Relaxed structures from a DFT study of Ge on Zr's site next to Si on Zr's site in ZrO2 (P21/c)

They can include metastable forms and reference structures, such as a clean host or a free molecule. Learned potentials proposed many of the starting structures, and made any amorphous part.

A periodic cell (GeO96SiZr46, charge +1, net moment 1 μB), relaxed in HSE06:
144
Lattice="-4.2653 -10.3944 -5.2491 4.2653 -10.3944 5.2491 -11.1837 5.1972 5.2491" pbc="T T T"
Zr -3.364 -10.258 -3.772
O -4.908 -9.063 -2.851
O -4.489 -6.516 -2.485
O -4.497 -11.72 -2.446
O -2.578 -14.716 -1.873
O -7.74 -9.462 -1.867
O -2.601 -9.511 -1.862
O -2.579 -4.27 -1.861
Zr -6.059 -10.614 -1.524
Zr -6.045 -5.398 -1.507
Zr -3.808 -13.223 -1.096
Zr -8.951 -7.996 -1.111
Zr -3.789 -8.031 -1.133
O -2.122 -17.283 -0.775
O -7.209 -12.098 -0.801
O -2.098 -12.118 -0.794
O -12.433 -6.868 -0.797
O -7.258 -6.865 -0.786
O -2.09 -6.891 -0.789
O -5.356 -9.116 -0.155
O -5.352 -3.904 -0.15
O -0.213 -14.364 -0.12
O -5.362 -14.339 -0.123
O -10.534 -9.07 -0.135
O -0.191 -9.138 -0.149
O -0.231 -3.983 -0.105
O -10.575 -3.932 -0.142
O -4.894 -11.662 0.145
O -10.086 -6.444 0.102
O -4.919 -6.446 0.129
O -13.434 -3.502 0.746
O -3.013 -3.483 0.722
O -3.026 -13.93 0.765
O -8.177 -8.687 0.755
O -3.019 -8.712 0.759
O -8.203 -3.527 0.764
Zr -1.407 -17.949 1.125
Zr -6.481 -12.754 1.093
Zr -1.354 -12.787 1.098
Zr -11.623 -7.599 1.091
Zr -6.478 -7.564 1.093
Zr -1.344 -7.569 1.102
Zr -11.667 -2.386 1.082
Zr -6.497 -2.381 1.099
Zr -1.311 -2.368 1.138
Zr -4.274 -15.366 1.526
Zr 0.9 -15.384 1.533
Zr -9.376 -10.18 1.452
Zr -4.243 -10.17 1.522
Zr 0.828 -10.209 1.522
Zr -9.405 -4.99 1.509
Zr 0.889 -4.976 1.51
Zr -4.231 -4.945 1.513
Zr -4.251 0.206 1.522
O -7.661 -11.277 1.829
O -2.54 -11.31 1.848
O -12.817 -6.102 1.836
O -7.707 -6.108 1.83
O -2.537 -6.1 1.831
O -2.544 -0.899 1.835
O -2.567 -16.506 1.861
O -7.757 -1.003 1.967
O -5.838 -14.258 2.499
O -0.652 -14.245 2.503
O -10.97 -9.08 2.492
O -5.812 -9.06 2.497
O -0.647 -9.061 2.503
O -10.978 -3.863 2.486
O -5.814 -3.862 2.452
O -0.636 -3.869 2.504
O -5.827 1.32 2.51
O -5.415 -16.913 2.737
O -0.203 -11.714 2.74
O -10.502 -6.542 2.744
O -0.21 -6.533 2.746
O -5.364 -1.332 2.69
O -5.352 -11.723 2.766
O -5.362 -6.532 2.764
O -10.526 -1.334 2.77
O -10.353 -11.604 2.88
O -8.747 -14.656 3.309
O -3.483 -14.661 3.388
O -8.624 -9.489 3.406
O -3.472 -9.474 3.393
O 1.691 -9.542 3.411
O -8.639 -4.275 3.416
O -3.451 -4.26 3.36
O -8.647 0.861 3.463
Zr -6.981 -15.8 3.696
Zr -6.934 -10.616 3.731
Zr -1.801 -10.616 3.736
Zr -12.092 -5.438 3.707
Zr -6.926 -5.433 3.711
Zr -1.801 -5.42 3.723
Zr -12.085 -0.219 3.737
Zr -12.09 -10.608 3.757
Zr -6.884 -0.218 3.761
Zr -9.863 -13.223 4.143
Zr 0.483 -13.192 4.137
Zr -9.826 -8.034 4.135
Zr -9.873 -2.833 4.108
Zr -4.711 -13.213 4.155
Zr -4.71 -8.033 4.163
Zr 0.463 -8.023 4.153
Zr -4.714 -2.791 4.155
Zr -9.875 2.422 4.195
O 2.285 -12.013 4.45
O -8.15 -12.115 4.463
O -3.023 -12.052 4.504
O -8.155 -6.875 4.495
O -3.007 -6.888 4.475
O -8.029 -1.8 4.726
O -11.419 -14.647 4.765
O -6.127 -4.073 5.013
O -6.268 -9.147 5.142
O -1.118 -9.13 5.126
O -0.65 -11.661 5.346
O -5.63 -1.143 5.251
O -10.995 -11.729 5.395
O -5.827 -11.675 5.402
O -10.971 -6.479 5.373
O -5.808 -6.544 5.449
O -0.656 -6.479 5.374
O -10.926 -1.29 5.377
O -10.815 3.712 5.582
O -3.899 -8.754 6.033
O -9.088 -8.688 6.042
O 1.213 -8.703 6.014
O -3.884 -3.507 5.996
O -9.034 1.629 6.019
O -9.132 -3.435 6.102
Zr -2.235 -7.582 6.342
Si -7.95 -2.327 6.314
Zr -7.406 -7.555 6.376
Zr -5.134 -4.927 6.684
Zr -5.118 -10.176 6.82
O -8.579 -11.293 7.085
O -3.489 -6.093 7.059
O -8.616 -6.033 7.122
O -8.527 -1.016 7.107
O -6.8 -3.049 7.289
O -6.664 -8.972 7.771
O -6.462 -6.281 8.131
Ge -8.044 -5.466 8.878

A periodic cell (GeO96SiZr46, charge +1, net moment 1 μB), relaxed in HSE06:
144
Lattice="-4.2653 -10.3944 -5.2491 4.2653 -10.3944 5.2491 -11.1837 5.1972 5.2491" pbc="T T T"
Zr -3.361 -10.258 -3.752
O -4.91 -9.071 -2.832
O -4.496 -6.519 -2.471
O -4.508 -11.729 -2.426
O -2.56 -14.727 -1.887
O -7.727 -9.442 -1.874
O -2.579 -4.258 -1.861
O -2.593 -9.514 -1.846
Zr -6.071 -10.623 -1.506
Zr -6.048 -5.403 -1.499
Zr -3.785 -13.237 -1.096
Zr -8.952 -8.005 -1.103
Zr -3.79 -8.034 -1.123
O -2.125 -17.286 -0.769
O -2.085 -12.115 -0.783
O -12.428 -6.869 -0.783
O -7.263 -6.87 -0.773
O -2.098 -6.887 -0.781
O -7.329 -12.019 -0.727
O -0.211 -14.372 -0.123
O -5.368 -14.328 -0.129
O -10.489 -9.15 -0.134
O -5.355 -9.123 -0.146
O -0.155 -9.126 -0.121
O -0.214 -3.984 -0.107
O -10.558 -3.94 -0.137
O -5.35 -3.907 -0.145
O -4.929 -11.671 0.145
O -10.086 -6.471 0.111
O -4.924 -6.452 0.139
O -3.007 -3.496 0.722
O -3.019 -13.927 0.767
O -8.177 -8.726 0.763
O -3.014 -8.716 0.765
O -13.422 -3.515 0.768
O -8.196 -3.518 0.767
Zr -1.407 -17.959 1.138
Zr -6.496 -12.756 1.103
Zr -1.33 -12.767 1.109
Zr -11.627 -7.593 1.097
Zr -6.492 -7.579 1.1
Zr -1.343 -7.563 1.109
Zr -11.666 -2.385 1.096
Zr -6.511 -2.371 1.111
Zr -1.308 -2.381 1.154
Zr -4.267 -15.361 1.528
Zr 0.892 -15.386 1.535
Zr -9.41 -10.201 1.518
Zr -4.241 -10.172 1.525
Zr 0.929 -10.125 1.5
Zr -9.407 -4.989 1.511
Zr -4.238 -4.951 1.503
Zr 0.938 -5.003 1.495
Zr -4.257 0.215 1.543
O -7.713 -6.12 1.833
O -2.541 -6.097 1.842
O -2.573 -16.517 1.869
O -7.711 -11.315 1.863
O -2.542 -11.311 1.851
O -12.819 -6.122 1.859
O -7.738 -0.937 1.892
O -2.571 -0.936 1.88
O -5.836 -14.254 2.498
O -0.654 -14.241 2.508
O -10.96 -9.069 2.495
O -5.81 -9.067 2.501
O -0.608 -9.053 2.497
O -10.985 -3.868 2.488
O -5.81 -3.857 2.458
O -0.615 -3.881 2.501
O -5.827 1.339 2.502
O -5.412 -16.907 2.74
O -0.201 -6.531 2.748
O -5.366 -11.722 2.762
O -0.187 -11.698 2.755
O -10.501 -6.538 2.751
O -5.37 -6.527 2.77
O -10.53 -1.317 2.757
O -5.396 -1.311 2.821
O -10.335 -11.606 2.945
O -8.722 -14.656 3.329
O -3.486 -14.668 3.393
O -8.624 -9.479 3.397
O -3.462 -9.469 3.389
O 1.726 -9.519 3.4
O -8.641 -4.287 3.389
O -3.452 -4.236 3.362
O -8.652 0.914 3.414
Zr -6.976 -15.803 3.699
Zr -12.079 -10.645 3.744
Zr -6.94 -10.623 3.738
Zr -1.785 -10.616 3.733
Zr -12.076 -5.431 3.723
Zr -6.947 -5.439 3.716
Zr -1.781 -5.418 3.72
Zr -12.088 -0.218 3.739
Zr -6.972 -0.194 3.753
Zr 0.484 -13.187 4.139
Zr -9.84 -8.03 4.145
Zr -9.86 -2.824 4.116
Zr -9.861 -13.227 4.157
Zr -4.704 -13.211 4.154
Zr -4.702 -8.025 4.158
Zr 0.466 -8.025 4.154
Zr -4.721 -2.848 4.154
Zr -9.888 2.441 4.196
O -8.146 -12.113 4.488
O -3.003 -12.067 4.485
O 2.284 -11.997 4.477
O -8.164 -6.874 4.5
O -3.006 -6.87 4.471
O -8.174 -1.708 4.551
O -11.418 -14.653 4.813
O -6.186 -4.047 5.034
O -6.272 -9.142 5.137
O -1.115 -9.127 5.12
O -11.003 -11.745 5.423
O -5.822 -11.672 5.393
O -0.657 -11.663 5.394
O -10.949 -6.457 5.387
O -0.654 -6.472 5.37
O -10.942 -1.291 5.38
O -5.818 -6.526 5.456
O -6.103 -1.353 5.549
O -10.812 3.706 5.605
O -9.085 -8.699 6.037
O -3.909 -8.731 6.017
O 1.22 -8.731 6.008
O -3.897 -3.531 5.99
O -8.931 -3.396 6.035
O -9.013 1.619 5.994
Si -7.651 -2.201 6.144
Zr -2.241 -7.57 6.343
Zr -7.413 -7.556 6.376
Zr -5.158 -4.919 6.718
Zr -5.14 -10.157 6.789
O -8.429 -0.995 7.036
O -8.591 -11.298 7.096
O -8.602 -6.053 7.145
O -3.502 -6.097 7.074
O -6.75 -3.095 7.375
O -6.679 -8.958 7.769
O -6.452 -6.262 8.161
Ge -8.033 -5.458 8.906

A periodic cell (GeO96SiZr46), relaxed in HSE06:
144
Lattice="-4.2653 -10.3944 -5.2491 4.2653 -10.3944 5.2491 -11.1837 5.1972 5.2491" pbc="T T T"
Zr -3.354 -10.23 -3.81
O -4.905 -9.068 -2.857
O -4.494 -11.73 -2.452
O -4.494 -6.515 -2.473
O -2.557 -14.716 -1.897
O -7.732 -9.46 -1.874
O -2.593 -9.489 -1.889
O -2.568 -4.263 -1.868
Zr -6.048 -10.617 -1.532
Zr -6.051 -5.401 -1.504
Zr -3.792 -13.24 -1.114
Zr -8.962 -8.013 -1.097
Zr -3.788 -8.03 -1.135
O -2.119 -17.286 -0.761
O -7.198 -12.095 -0.802
O -2.098 -12.111 -0.798
O -12.44 -6.867 -0.8
O -7.268 -6.865 -0.785
O -2.095 -6.88 -0.781
O -5.352 -9.117 -0.163
O -0.2 -9.138 -0.159
O -10.571 -3.93 -0.152
O -5.342 -3.905 -0.162
O -0.193 -14.364 -0.111
O -5.355 -14.34 -0.132
O -10.549 -9.088 -0.119
O -0.218 -3.991 -0.106
O -4.89 -11.662 0.144
O -4.928 -6.451 0.133
O -10.091 -6.449 0.104
O -8.183 -8.703 0.748
O -3.009 -8.724 0.747
O -13.439 -3.492 0.699
O -8.193 -3.536 0.748
O -3.001 -3.492 0.715
O -3.017 -13.941 0.751
Zr -1.41 -17.949 1.13
Zr -1.352 -12.794 1.095
Zr -6.485 -12.749 1.09
Zr -11.619 -7.587 1.093
Zr -6.498 -7.579 1.091
Zr -1.338 -7.573 1.1
Zr -11.689 -2.392 1.061
Zr -6.497 -2.382 1.095
Zr -1.298 -2.368 1.135
Zr -4.275 -15.366 1.524
Zr 0.903 -15.383 1.529
Zr -9.415 -10.209 1.51
Zr -4.238 -10.173 1.518
Zr 0.822 -10.217 1.522
Zr -9.413 -4.984 1.501
Zr -4.227 -4.951 1.503
Zr 0.927 -4.996 1.518
Zr -4.256 0.211 1.528
O -7.668 -11.284 1.841
O -12.818 -6.092 1.827
O -7.715 -6.116 1.829
O -2.541 -6.117 1.836
O -2.549 -0.91 1.836
O -2.574 -16.508 1.87
O -2.539 -11.318 1.852
O -7.762 -1.023 1.985
O -5.8 -3.864 2.423
O -5.833 -14.251 2.49
O -0.647 -14.248 2.5
O -5.794 -9.06 2.488
O -0.653 -9.066 2.5
O -10.972 -9.017 2.505
O -10.978 -3.855 2.475
O -0.622 -3.884 2.492
O -5.832 1.319 2.522
O -5.422 -16.909 2.74
O -0.208 -11.72 2.746
O -10.497 -6.51 2.749
O -0.208 -6.541 2.749
O -5.367 -1.33 2.693
O -5.348 -11.717 2.765
O -5.364 -6.535 2.766
O -10.523 -1.331 2.777
O -10.331 -11.45 2.973
O -8.74 -14.62 3.294
O -3.436 -4.256 3.344
O -3.478 -14.649 3.379
O -3.464 -9.467 3.392
O 1.682 -9.541 3.409
O -8.547 -9.388 3.382
O -8.631 -4.262 3.392
O -8.648 0.842 3.473
Zr -7.009 -15.793 3.675
Zr -6.936 -10.603 3.728
Zr -1.797 -10.614 3.74
Zr -12.095 -5.43 3.699
Zr -6.928 -5.436 3.698
Zr -1.795 -5.423 3.72
Zr -12.076 -0.222 3.738
Zr -12.029 -10.63 3.753
Zr -6.889 -0.245 3.791
Zr -9.899 -13.155 4.044
Zr 0.494 -13.192 4.135
Zr -9.816 -8.021 4.133
Zr -9.858 -2.832 4.113
Zr -4.696 -2.787 4.138
Zr -4.715 -13.209 4.151
Zr -4.705 -8.03 4.166
Zr 0.471 -8.024 4.158
Zr -9.873 2.415 4.192
O -8.142 -12.097 4.45
O -3.028 -12.041 4.509
O 2.29 -12.002 4.456
O -3.009 -6.882 4.483
O -8.169 -6.833 4.522
O -11.42 -14.643 4.76
O -7.995 -1.853 4.761
O -6.108 -4.064 4.954
O -6.256 -9.137 5.143
O -1.118 -9.13 5.13
O -5.611 -1.156 5.262
O -11.003 -11.746 5.427
O -5.825 -11.674 5.405
O -0.65 -11.663 5.35
O -10.977 -6.48 5.376
O -0.66 -6.478 5.378
O -10.921 -1.299 5.379
O -5.816 -6.526 5.45
O -10.804 3.709 5.58
O -3.895 -8.759 6.04
O -9.07 -8.698 6.035
O 1.213 -8.711 6.015
O -3.887 -3.504 5.985
O -9.02 1.613 6.014
O -9.152 -3.472 6.087
Zr -2.25 -7.564 6.359
Zr -7.399 -7.549 6.381
Si -7.901 -2.44 6.358
Zr -5.205 -4.872 6.683
Zr -5.115 -10.186 6.823
O -8.581 -11.299 7.091
O -3.511 -6.088 7.068
O -8.628 -6.05 7.137
O -8.498 -1.108 7.131
O -6.812 -3.299 7.281
O -6.658 -8.982 7.769
O -6.465 -6.305 8.136
Ge -8.035 -5.451 8.868

A periodic cell (GeO96SiZr46, charge -2), relaxed in HSE06:
144
Lattice="-4.2653 -10.3944 -5.2491 4.2653 -10.3944 5.2491 -11.1837 5.1972 5.2491" pbc="T T T"
Zr -3.377 -10.175 -3.745
O -4.962 -9.093 -2.701
O -4.469 -6.577 -2.516
O -4.494 -11.704 -2.443
O -2.59 -14.667 -1.853
O -2.582 -9.459 -1.879
O -7.753 -9.489 -1.833
O -2.715 -4.344 -1.766
Zr -5.99 -5.379 -1.608
Zr -6.063 -10.615 -1.501
Zr -3.806 -13.206 -1.082
Zr -8.937 -8.002 -1.109
Zr -3.81 -8.044 -1.103
O -2.098 -17.286 -0.781
O -7.283 -12.087 -0.761
O -2.131 -12.052 -0.765
O -12.392 -6.891 -0.792
O -7.243 -6.879 -0.796
O -2.134 -6.877 -0.748
O -2.499 -1.979 -0.662
Si -3.346 -3.348 -0.642
O -4.932 -3.791 -0.29
O -0.21 -14.289 -0.194
O -5.395 -14.317 -0.121
O -10.511 -9.129 -0.137
O -5.388 -9.117 -0.108
O -0.243 -9.14 -0.136
O -0.213 -3.955 -0.138
O -10.491 -3.926 -0.122
O -0.127 -19.397 0.032
O -4.959 -11.657 0.145
O -10.057 -6.457 0.11
O -4.951 -6.413 0.111
O -8.119 -3.548 0.746
O -3.062 -13.905 0.764
O -8.192 -8.7 0.78
O -3.044 -8.741 0.758
O -2.774 -3.858 0.825
O -13.237 -3.579 0.753
Zr -1.309 -18.005 1.092
Zr -6.513 -12.788 1.111
Zr -1.328 -12.774 1.115
Zr -11.638 -7.578 1.079
Zr -6.505 -7.584 1.075
Zr -1.353 -7.588 1.106
Zr -11.656 -2.375 1.103
Zr -6.478 -2.301 1.092
Zr -1.272 -2.349 1.135
Zr -4.231 -15.369 1.53
Zr 0.867 -15.343 1.485
Zr -9.407 -10.183 1.526
Zr 0.819 -10.213 1.496
Zr -9.384 -4.968 1.507
Zr 0.923 -4.963 1.516
Zr -4.247 0.239 1.511
Zr -4.256 -10.19 1.553
Zr -4.251 -5.082 1.591
O -12.835 -6.12 1.849
O -7.699 -6.118 1.842
O -2.568 -16.526 1.859
O -2.658 -11.38 1.878
O -7.71 -11.304 1.853
O -2.569 -0.953 1.87
O -7.724 -0.92 1.865
O -2.606 -6.241 1.955
O -0.782 -14.403 2.296
O -5.788 -3.885 2.409
O -5.792 -14.261 2.51
O -10.956 -9.055 2.476
O -5.83 -9.062 2.516
O -0.726 -9.026 2.48
O -10.942 -3.865 2.499
O -0.647 -3.842 2.514
O -5.82 1.329 2.493
O -0.309 -11.642 2.595
O -5.348 -16.93 2.746
O -5.359 -6.552 2.731
O -10.492 -6.527 2.719
O -0.211 -6.5 2.747
O -10.514 -11.701 2.76
O -5.397 -11.734 2.771
O -10.516 -1.343 2.769
O -5.386 -1.34 2.789
O -8.61 -14.688 3.402
O -3.438 -14.668 3.403
O -8.625 -9.481 3.398
O -3.475 -9.486 3.409
O 1.544 -9.502 3.356
O -8.613 -4.283 3.386
O -3.477 -4.294 3.411
O -8.651 0.915 3.4
Zr -6.928 -15.809 3.718
Zr -1.738 -10.652 3.71
Zr -12.076 -10.609 3.723
Zr -6.946 -10.62 3.737
Zr -12.081 -5.431 3.694
Zr -6.933 -5.429 3.713
Zr -12.055 -0.257 3.739
Zr -6.947 -0.211 3.739
Zr -1.773 -5.425 3.75
Zr -9.833 -8.006 4.128
Zr 0.448 -7.994 4.141
Zr -9.876 2.428 4.131
Zr -9.861 -13.256 4.152
Zr -4.676 -13.212 4.151
Zr -4.676 -8.034 4.157
Zr -9.825 -2.837 4.163
Zr -4.694 -2.825 4.156
O -8.158 -12.073 4.487
O -3.012 -12.081 4.48
O -8.136 -6.88 4.469
O -3.004 -6.87 4.505
O -8.15 -1.685 4.468
O -6.255 -9.128 5.14
O -1.108 -9.05 5.101
O -6.268 -3.931 5.082
O -10.95 -6.472 5.299
O -5.804 -6.449 5.308
O -5.805 -11.66 5.392
O -10.959 -11.601 5.364
O -0.65 -6.436 5.37
O -10.963 -1.279 5.374
O -5.817 -1.268 5.387
O -0.804 -11.501 5.458
O -10.855 3.777 5.543
O -9.073 -8.709 6.031
O -3.923 -8.707 6.038
O 1.24 -8.714 6.013
O -9.081 -3.514 6.021
O -3.933 -3.511 6.027
O -9.027 1.648 6.012
Zr -7.352 -7.568 6.354
Zr -2.221 -7.571 6.351
Zr -7.377 -2.393 6.36
Zr -5.149 -10.162 6.792
Zr -5.165 -5.007 6.797
O -8.604 -11.309 7.136
O -8.619 -6.122 7.075
O -3.388 -6.07 7.082
O -8.59 -0.919 7.099
O -6.637 -3.805 7.706
O -6.768 -9.112 7.757
O -6.077 -6.664 7.839
Ge -8.158 -5.442 8.848

A periodic cell (GeO96SiZr46, charge +1, net moment 1 μB), relaxed in DD-r2SCAN (20.6% exact exchange):
144
Lattice="-4.2734 -10.3983 -5.2344 4.2734 -10.3983 5.2344 -11.1317 5.1992 5.2344" pbc="T T T"
Zr -3.376 -10.266 -3.757
O -4.917 -9.066 -2.832
O -4.479 -6.52 -2.484
O -4.491 -11.724 -2.441
O -2.593 -14.739 -1.848
O -7.744 -9.485 -1.839
O -2.617 -9.53 -1.839
O -2.595 -4.289 -1.836
Zr -6.05 -10.612 -1.515
Zr -6.034 -5.393 -1.503
Zr -3.806 -13.22 -1.089
Zr -8.934 -7.989 -1.109
Zr -3.787 -8.027 -1.126
O -2.106 -17.31 -0.786
O -7.183 -12.12 -0.81
O -2.081 -12.139 -0.807
O -12.391 -6.889 -0.806
O -7.225 -6.885 -0.801
O -2.074 -6.912 -0.801
O -0.224 -14.367 -0.111
O -5.356 -14.345 -0.114
O -10.51 -9.074 -0.129
O -5.352 -9.119 -0.144
O -0.198 -9.137 -0.138
O -0.238 -3.985 -0.096
O -10.554 -3.935 -0.133
O -5.345 -3.906 -0.141
O -4.877 -11.664 0.142
O -10.053 -6.444 0.098
O -4.896 -6.446 0.125
O -3.014 -3.467 0.737
O -3.03 -13.914 0.781
O -8.166 -8.66 0.773
O -3.023 -8.696 0.776
O -13.415 -3.486 0.761
O -8.191 -3.512 0.779
Zr -1.397 -17.962 1.121
Zr -6.463 -12.764 1.093
Zr -1.345 -12.794 1.098
Zr -11.588 -7.602 1.092
Zr -6.453 -7.568 1.092
Zr -1.336 -7.576 1.102
Zr -11.636 -2.394 1.082
Zr -6.476 -2.387 1.1
Zr -1.305 -2.372 1.138
Zr -9.34 -10.174 1.446
Zr -4.258 -15.375 1.522
Zr 0.899 -15.393 1.53
Zr -4.231 -10.177 1.522
Zr 0.833 -10.212 1.521
Zr -9.377 -4.995 1.506
Zr -4.216 -4.951 1.513
Zr 0.893 -4.984 1.509
Zr -4.239 0.203 1.522
O -2.537 -16.492 1.837
O -7.615 -11.253 1.807
O -2.514 -11.294 1.829
O -12.763 -6.082 1.817
O -7.665 -6.088 1.811
O -2.508 -6.081 1.812
O -2.521 -0.881 1.819
O -7.724 -0.994 1.958
O -5.82 -14.261 2.499
O -0.65 -14.248 2.504
O -10.939 -9.078 2.493
O -5.797 -9.058 2.501
O -0.644 -9.064 2.504
O -10.946 -3.862 2.488
O -5.797 -3.862 2.456
O -0.63 -3.868 2.504
O -5.813 1.324 2.51
O -5.385 -16.918 2.725
O -0.187 -11.72 2.731
O -10.457 -6.544 2.734
O -0.192 -6.538 2.736
O -5.339 -1.333 2.688
O -5.322 -11.728 2.757
O -5.329 -6.533 2.754
O -10.484 -1.337 2.76
O -10.288 -11.595 2.875
O -8.719 -14.678 3.321
O -3.475 -14.684 3.396
O 1.688 -9.563 3.423
O -8.61 -9.516 3.42
O -3.466 -9.494 3.402
O -8.616 -4.292 3.425
O -3.443 -4.276 3.37
O -8.628 0.841 3.474
Zr -6.951 -15.8 3.686
Zr -12.046 -10.605 3.75
Zr -6.904 -10.616 3.726
Zr -1.782 -10.614 3.728
Zr -12.044 -5.43 3.7
Zr -6.893 -5.428 3.704
Zr -1.781 -5.416 3.716
Zr -12.036 -0.212 3.729
Zr -6.858 -0.216 3.762
Zr -9.828 -13.23 4.129
Zr -4.685 -13.213 4.146
Zr 0.496 -13.191 4.129
Zr -9.79 -8.028 4.127
Zr 0.474 -8.023 4.144
Zr -9.825 -2.825 4.104
Zr -4.686 -8.03 4.156
Zr -4.691 -2.788 4.152
Zr -9.834 2.428 4.183
O -8.102 -12.141 4.435
O 2.308 -12.028 4.422
O -2.972 -6.908 4.449
O -2.988 -12.071 4.48
O -8.105 -6.896 4.47
O -7.973 -1.822 4.718
O -11.384 -14.659 4.76
O -6.107 -4.072 5.01
O -6.244 -9.15 5.138
O -1.105 -9.134 5.119
O -5.594 -1.142 5.249
O -0.624 -11.663 5.332
O -10.938 -11.727 5.372
O -5.79 -11.678 5.384
O -10.913 -6.475 5.355
O -5.77 -6.541 5.434
O -0.63 -6.479 5.355
O -10.867 -1.286 5.36
O -10.759 3.714 5.566
O -9.061 -8.664 6.049
O -3.881 -8.743 6.034
O 1.214 -8.686 6.02
O -3.871 -3.489 6.003
O -8.995 1.641 6.02
O -9.096 -3.417 6.109
Zr -2.21 -7.586 6.328
Si -7.891 -2.339 6.311
Zr -7.363 -7.562 6.363
Zr -5.116 -4.926 6.677
Zr -5.084 -10.188 6.803
O -8.515 -11.274 7.048
O -3.449 -6.079 7.03
O -8.544 -6.007 7.093
O -8.451 -1.008 7.079
O -6.756 -3.061 7.292
O -6.626 -8.975 7.758
O -6.412 -6.282 8.118
Ge -7.99 -5.464 8.854

A periodic cell (GeO96SiZr46), relaxed in DD-r2SCAN (20.6% exact exchange):
144
Lattice="-4.2734 -10.3983 -5.2344 4.2734 -10.3983 5.2344 -11.1317 5.1992 5.2344" pbc="T T T"
Zr -3.367 -10.24 -3.792
O -4.915 -9.073 -2.835
O -4.486 -6.52 -2.466
O -4.488 -11.735 -2.444
O -2.572 -14.737 -1.871
O -2.61 -9.509 -1.863
O -7.734 -9.483 -1.846
O -2.584 -4.281 -1.84
Zr -6.04 -10.618 -1.52
Zr -6.041 -5.4 -1.494
Zr -3.791 -13.24 -1.104
Zr -8.946 -8.012 -1.089
Zr -3.788 -8.028 -1.124
O -2.106 -17.312 -0.768
O -7.174 -12.119 -0.807
O -2.085 -12.132 -0.804
O -12.398 -6.887 -0.805
O -7.24 -6.886 -0.793
O -2.083 -6.9 -0.788
O -0.203 -14.37 -0.099
O -5.351 -14.348 -0.119
O -10.528 -9.095 -0.109
O -5.348 -9.124 -0.148
O -0.208 -9.14 -0.146
O -0.228 -3.992 -0.093
O -10.552 -3.935 -0.139
O -5.337 -3.909 -0.148
O -4.873 -11.667 0.144
O -10.06 -6.451 0.105
O -4.908 -6.454 0.133
O -13.418 -3.479 0.717
O -3.004 -3.48 0.733
O -3.021 -13.93 0.769
O -8.173 -8.687 0.766
O -3.013 -8.713 0.766
O -8.181 -3.525 0.765
Zr -1.402 -17.965 1.13
Zr -6.467 -12.762 1.094
Zr -1.344 -12.804 1.098
Zr -11.586 -7.594 1.098
Zr -6.477 -7.588 1.095
Zr -1.331 -7.581 1.103
Zr -11.659 -2.4 1.065
Zr -6.477 -2.39 1.1
Zr -1.293 -2.374 1.138
Zr -4.26 -15.379 1.526
Zr 0.9 -15.394 1.532
Zr -9.384 -10.214 1.513
Zr -4.226 -10.183 1.521
Zr 0.825 -10.223 1.523
Zr -9.385 -4.991 1.503
Zr -4.215 -4.959 1.507
Zr 0.926 -5.003 1.521
Zr -4.243 0.205 1.531
O -7.629 -11.271 1.828
O -2.516 -11.307 1.839
O -12.766 -6.077 1.813
O -7.677 -6.104 1.817
O -2.516 -6.103 1.822
O -2.527 -0.896 1.824
O -2.548 -16.5 1.854
O -7.731 -1.017 1.979
O -5.786 -3.867 2.433
O -5.817 -14.258 2.495
O -0.647 -14.253 2.506
O -5.778 -9.062 2.495
O -0.649 -9.071 2.505
O -10.942 -9.02 2.511
O -10.947 -3.856 2.481
O -0.621 -3.885 2.498
O -5.817 1.319 2.526
O -5.393 -16.918 2.733
O -0.192 -11.727 2.741
O -10.455 -6.514 2.744
O -0.194 -6.547 2.742
O -5.342 -1.334 2.693
O -5.32 -11.724 2.758
O -5.334 -6.538 2.76
O -10.483 -1.336 2.77
O -10.288 -11.455 2.964
O -8.715 -14.641 3.308
O -3.47 -14.672 3.39
O 1.68 -9.561 3.421
O -3.457 -9.487 3.402
O -8.523 -9.403 3.395
O -8.606 -4.277 3.403
O -3.43 -4.274 3.357
O -8.628 0.824 3.485
Zr -6.978 -15.795 3.673
Zr -11.984 -10.631 3.748
Zr -6.906 -10.604 3.726
Zr -1.78 -10.614 3.736
Zr -12.049 -5.425 3.696
Zr -6.895 -5.433 3.696
Zr -1.777 -5.421 3.717
Zr -12.029 -0.217 3.735
Zr -6.862 -0.244 3.791
Zr -9.864 -13.156 4.036
Zr -4.691 -13.211 4.146
Zr 0.505 -13.192 4.132
Zr -9.779 -8.018 4.13
Zr -9.815 -2.827 4.109
Zr -4.676 -2.787 4.14
Zr -4.681 -8.029 4.162
Zr 0.481 -8.024 4.151
Zr -9.833 2.419 4.184
O -8.097 -12.119 4.429
O 2.309 -12.016 4.433
O -2.995 -12.061 4.491
O -2.975 -6.902 4.463
O -8.122 -6.848 4.506
O -11.386 -14.654 4.758
O -7.948 -1.868 4.751
O -6.087 -4.069 4.961
O -6.231 -9.143 5.143
O -1.106 -9.136 5.126
O -0.625 -11.667 5.339
O -5.578 -1.158 5.258
O -10.949 -11.748 5.412
O -5.788 -11.679 5.391
O -10.921 -6.478 5.363
O -5.776 -6.531 5.439
O -0.634 -6.481 5.364
O -10.865 -1.297 5.366
O -10.751 3.711 5.566
O -3.876 -8.753 6.042
O -9.041 -8.681 6.044
O 1.214 -8.699 6.02
O -3.87 -3.493 5.993
O -8.983 1.625 6.017
O -9.116 -3.456 6.093
Zr -2.222 -7.575 6.348
Zr -7.358 -7.557 6.372
Si -7.857 -2.44 6.35
Zr -5.175 -4.883 6.68
Zr -5.082 -10.198 6.81
O -3.47 -6.08 7.044
O -8.52 -11.284 7.061
O -8.56 -6.029 7.115
O -8.438 -1.097 7.105
O -6.779 -3.296 7.279
O -6.621 -8.986 7.76
O -6.415 -6.303 8.123
Ge -7.983 -5.45 8.85
